Within r2SCAN+U, Rb2SrPuBr6 in P21/c is found to have a magnitude of CQ(Sr) of 4.45 MHz and a highest nuclear quadrupole resonance frequency of strontium of 0.693 MHz. Within r2SCAN+U+rVV10, monoclinic ScInCrCl6 in C2 is found to have a formation energy from the elements of -1.7 eV per atom. tetragonal Ru2MnSn in P4/mmm was studied in DFT-r2SCAN, where its volume per atom equals 15 Å³/atom. Within DFT-HSE06, Li2Bi(CO3)(PO4) in P21 is found to have a calculated smallest direct band-gap energy Eg,dir of 5.38 eV, a calculated electronic band gap Eg with SOC included of 4.31 eV and a calculated SOC-corrected minimum direct gap of 4.36 eV.